Simulation summary

compound & symmetry & case & functional & remark & calculated band gap E_g [eV] & observed \\
\hline
HgSe & Pnma, No. 62 & - & DSH & - & 1.9 & HgSe (F-43m): band gap = 0.0 eV (zero-gap material) \\
Ag2Cd4InGaSe8 & Amm2, No. 38 & - & HSEsol & - & 1.2 & - \\
La2Fe2O3S2 & I4/mmm, No. 139 & (100) surface, 5.9 Å film & HSE06 & doubtful & 0.5 & - \\
Y3Sn7 & Cmmm & (010) surface, 13.1 Å film & HSE06 & - & 0.0 & - \\
BaMnFeP2 & - & (100) thin film, about 8 Å thick & HSE06 & - & 0.0 & - \\
La2BiSbO8 & C2 & - & rSCAN & - & 1.9 & - \\
Ag7Al & I4/mmm, No. 139 & (100) surface, 10.1 Å film & HSE06 & - & 0.0 & - \\
Ga6Te5Se & Cm, No. 8 & atomically thin sheet, 2 layers & rVV10 & - & 0.9 & - \\